Simulation summary

## the gas-phase ligand exchange In(C2H5)2Cl + Zn(C2H5)2 → In(C2H5)3 + Zn(C2H5)Cl
ωB97X-D3(BJ) results
In-C distance (new bond in the first product): 2.16 Å
In-C Mayer bond order (new bond in the first product): 0.98
Hirshfeld charge on the In in the first product: 0.57 e
Zn-Cl distance (new bond in the second product): 2.11 Å
Zn-Cl Mayer bond order (new bond in the second product): 1.02
Hirshfeld charge on the Zn in the second product: 0.50 e

## the reactant complex of the gas-phase protolysis In(CH3)3 + CH3SH → In(CH3S)(CH3)2 + CH4, singlet
ωB97X-D3(BJ) results
In-C distance (bond that the reaction breaks): 2.17 Å
In-C Mayer bond order (bond that the reaction breaks): 1.02
H-S distance (bond that the reaction breaks): 1.34 Å
H-S Mayer bond order (bond that the reaction breaks): 0.96
In-S distance (bond that the reaction forms): 2.77 Å
In-S Mayer bond order (bond that the reaction forms): 0.30

## gas-phase ligand exchange In(CH3)3 + Si(CH3)3(N(CH3)2) → In(N(CH3)2)(CH3)2 + Si(CH3)4
ωB97X-D3(BJ) results
In-C distance (reacting bond in the first reactant): 2.15 Å
In-C Mayer bond order (reacting bond in the first reactant): 1.03
Hirshfeld charge on the In in the first reactant: 0.60 e
Si-N distance (reacting bond in the second reactant): 1.74 Å
Si-N Mayer bond order (reacting bond in the second reactant): 1.07
Hirshfeld charge on the Si in the second reactant: 0.41 e